Simulation summary

PET-MAD-S 1.6 (machine-learned potential) run on hexagonal PdZrGe (P63mc) finished: volume = 17.7 Å³/atom
MACE-MPA-0 (machine-learned potential) run on Mg2HgZnS4 (P3m1), at 4 GPa finished: volume = 22.0 Å³/atom
HSE06 run on monoclinic H2Sn2SOI2 (Cm) finished: calculated smallest direct gap = 2.587 eV
PBEsol run on tetragonal Ba2TeH2 (I4/mmm) finished: mean electronic relative permittivity = 6.032, long-wavelength refractive index (mean over directions) = 2.456, birefringence (extraordinary less ordinary index) = -0.017
r2SCAN run on monoclinic Sn2ZnPb3S6 (C2/m) finished: calculated band gap = 0.64 eV
r²SCAN+SOC run on orthorhombic PdIn2ClBr3 (Amm2) finished: volume = 33.2 Å³/atom
r²SCAN-L run on Heusler MnCo2Si (Fm-3m) finished: density of states within about 0.2 eV of the Fermi level = 0.305 states/eV per atom, mean Fermi velocity = 5.167 10⁵ m/s, spin polarisation near the Fermi level = 99.93 %, largest spin moment on one atom = 3.062 μB [measured: ordered moment = 3.6 μB (L21, for Mn)]
LDA run on tetragonal lutetium nickel borocarbide (LuNi2B2C) (I4/mmm), +1.5% [001] uniaxial strain finished: density of states within about 0.2 eV of the Fermi level = 0.497 states/eV per atom, energy relative to the unstrained cell = 1.670 meV/atom, uniaxial stress, positive in tension = 4.123 GPa